Calculated properties

Formula; Symmetry; Functional; Result
Na4PbGe2Se6; C2, no. 5; r2SCAN+rVV10 shifted to the HSE06 gap; "refractive index n (λ → ∞) 2.51; clamped-ion dielectric permittivity ε(∞) 6.29; index of refraction n for 589 nm light 2.77; birefringence Δn at long wavelengths 0.122; optical birefringence at 589 nm 0.056; E_onset (direct absorption, α = 1/μm) 2.30 eV"
Ni2IrAu; P4/mmm, no. 123; r2SCAN; "real dielectric function ε_1(633 nm) -19; optical dielectric constant (imaginary part, 633 nm) 24"